crystal; system; functional; remark; force pulling the F back (at 7.27 fs) [eV/Å]; force pulling the F back (at 15.44 fs) [eV/Å]; force pulling the F back (at 24.42 fs) [eV/Å]; force pulling the F back (at 33.42 fs) [eV/Å]; force pulling the F back (at 45.42 fs) [eV/Å]; force pulling the F back (at 57.42 fs) [eV/Å]
reconstructed OH-terminated amorphous InGaZnO4 after addition of HF at 0.9 per nm²; recoil ejection of F from the surface, 5.699 eV F recoil perpendicular to and away from the surface, site 0.22 Å below the outermost atom, 1 F–Ga surface bond, cell area 1.16 nm², 0 K, one run; r²SCAN molecular dynamics; "the fragment may still share charge with the slab where its flight was stopped; a learned potential made the glass"; 2.30; 2.14; 1.56; 1.00; 0.59; 0.25